First-principles data

| compound | symmetry | system | method | remark | result |
|---|---|---|---|---|---|
| a free-standing (111) film of 2 cation layers cut from polar orthorhombic (Pca21) HfO2 | - | polar axis c, with 4 H2O taken up on each face per 45 Å² cell | r2SCAN+rVV10 | the same calculation in HSE06 missed its lab check; some molecules are loosely bound and turn easily; sensitive to the arrangement of H; the k-mesh can miss a band edge | E$_{vac}$ − E$_{VBM}$(bulk) at the positive polar surface 5.66 eV; depth of the bulk valence band maximum below the vacuum level of the negative polar face 6.05 eV |
| W(110) (clean surface) | - | reaction [C4H3N]H* + MoCl5 → [C4H3N]MoCl4* + HCl at a full inhibitor layer of pyrrole (bound by pyrrole → C4H4N* + ½ H2; 4.7 per nm²), surface cell area 1.48 nm², p = 10 Pa | transition-state theory on optB88-vdW//r2SCAN+rVV10 | not checked against measurements; each molecule is taken to wait as the bound ion; from a constrained structure, not a true saddle; the adsorbed precursor is ionized, so this holds only at about one per cell; the separated products may be too high; with estimated vibrations | log₁₀ of the net reaction rate per surface site (s⁻¹) at 250 °C, side reactions ignored -1.3; log₁₀ of the net reaction rate per surface site (s⁻¹) at 400 °C, side reactions ignored 1.5; log₁₀ of the net reaction rate per surface site (s⁻¹) at 550 °C, side reactions ignored 2.0 |
| interstitial O in a stack of amorphous HfO$_2$ sandwiched between TaN(001) electrodes | - | 2.1 Å from the terminating plane of the electrode at interface 1, density per area 8.0×10¹³ cm⁻² | HSE06 | one site in one model; only its sign was checked against measurements | electron barrier shift (positive for an increase in effective work function) -0.04 eV |
| nickel monosilicide (NiSi) | Pnma | freestanding 0.84 nm (001) film, 12-atomic-layer slab, Si-terminated on both sides, unrelaxed spacing of 0.59 Å to the subsurface Ni layer, ordered Cl adlayer (5.9 atoms/nm²) on the top surface, T = 300 K, transport along [010], projected onto atomic spheres | r2SCAN | - | fraction of the ballistic conductance carried by layer 6 from the top (Ni) 12.4 %; fraction of the ballistic conductance carried by layer 7 from the top (Ni) 12.2 %; fraction of the ballistic conductance carried by layer 8 from the top (Si) 3.2 %; fraction of the ballistic conductance carried by layer 9 from the top (Si) 2.9 %; fraction of the ballistic conductance carried by layer 10 from the top (Ni) 12.0 %; fraction of the ballistic conductance carried by layer 11 from the top (Ni) 15.0 % |
| lacunar spinel GaNb$_4$S$_8$ | - | at the r2SCAN equilibrium geometry | HSE06 | - | product of bulk resistivity and electron mean free path, ρ₀λ, for constant mean free path 43.1 ×10⁻¹⁶ Ω m² |
| hydroxylated monoclinic ZrO2(-111), with 4.5 bridging OH per nm² | - | RuO4 adsorbed, 1.33 nm² cell | r2SCAN+rVV10 | not checked against measurements; includes a rearrangement of the surface | molecular adsorption energy (negative if bound) -1.44 eV |
| BaAu | Pnma | r2SCAN structure, axes b < c < a | r2SCAN + spin-orbit coupling | - | ballistic-limit conductance per cross-sectional area, current crossing the (111) plane 0.250 ×10¹⁵ S/m² |
| polar orthorhombic Hf$_{0.5}$Zr$_{0.5}$O$_2$ with Si substituting for 6.25% of the cations | - | (111) film, -1% biaxial strain, one Hf$_{15}$Zr$_{15}$Si$_2$O$_{64}$ SQS | r2SCAN | not checked against measurements | unit-cell parameter a 5.306 Å; b-axis lattice parameter 5.000 Å; lattice parameter c 5.036 Å |
| Ru(0001) (clean surface) | - | reaction RuO4 → RuO4* (between the inhibitors) at a full inhibitor layer of CF3COOH (bound by CF3COOH → C2O2F3* + ½ H2; 6.3 per nm²), in-plane cell area 1.57 nm² | rev-vdW-DF2//r2SCAN+rVV10 | not checked against measurements; the inhibitors move aside, over an unknown barrier; the top may be a constrained point on the way into the layer | E$_{TS}$ − E(separated reactants) 2.94 eV; activation barrier from the adsorbed state 3.13 eV |
| aqueous [Fe(C2H8N2)(H2O)4]²⁺ | - | octahedral, quintet, ligand bound by 2 amine N; ligand, in any protonation state: ethylenediamine | ωB97M-V/SMD//B3LYP-D4 with no outer waters | - | IAO charge on Fe 1.41 e; intrinsic atomic orbital charge on the ethylenediamine ligand 0.25 e; average net charge per water ligand from IAO population analysis 0.09 e; IAO charge on the most positive H 0.435 e; spin density condensed to the iron atom 3.78 |
| the reaction TaBr5(g) + 9/2 SiH3N(CH3)2(g) → TaSi2(s) + 9/2 CH3NCH2(g) + 5/2 SiBr2(g) + 9 H2(g) | - | - | rev-vdW-DF2 | this method missed its lab check, putting depositions too far uphill | ΔE$_{elec}$ of reaction 8.26 eV; ΔG$_{rxn}$ (200 °C, each gas at 1 bar) 0.64 eV; ΔG$_{rxn}$ (300 °C, each gas at 1 bar) -0.70 eV; ΔG$_{rxn}$ (400 °C, each gas at 1 bar) -2.06 eV |
| p(2×2) buckled-dimer model of the bare Si$_{0.5}$Ge$_{0.5}$(100) surface | - | recoil ejection of Ge from the surface, kick along the outward normal to the Ge atom, which has 1 Ge-Ge and 2 Ge-Si bonds to the surface and lies 0.01 Å below the highest atom, 1.22 nm² cell at 0 K | r2SCAN | not checked against measurements | frozen-geometry removal energy E$_{rem}$ of neutral Ge 5.65 eV |
| [CoI(H$_2$O)$_5$]⁺ cation in water | - | quartet state, octahedral geometry | B3LYP-D4/C-PCM with no outer waters | - | maximum harmonic vibrational wavenumber 3827 cm⁻¹ |
| the reaction Ti(CH3CH(CH3)OH)(CH3CH(CH3)O)2(NH)* → Ti(CH3CH(CH3)O)2(NH)* + CH3CH(CH3)OH* on N/Ti-terminated TiN(100) | - | - | rev-vdW-DF2 | this method missed its lab check | activation energy from the adsorbed reactant 0.52 eV |
| gas-phase electron-impact dissociative ionization BF$_3$(NH$_3$) + e⁻ → NH$_3$⁺ + BF$_3$ + 2e⁻ | - | - | ωB97M-V//ωB97X-D3(BJ) | not checked against measurements | thermochemical threshold at 0 K 10.95 eV |
| fcc Cu(111) capped with a thin melt-quenched AlN layer | - | film areal density 43×10¹⁴ cm⁻², averaged over 2 structural models, A = 89 Å² | PBEsol + Boltzmann transport | the same calculation in r2SCAN missed its lab check; a learned potential made the layer; a lower electronic state was found but not used | diffusivity of surface scattering, 1 - p (0 if perfectly specular) 0.599; surface-scattering contribution to the resistivity–thickness product per surface, thick-film limit 6.92 μΩ cm nm |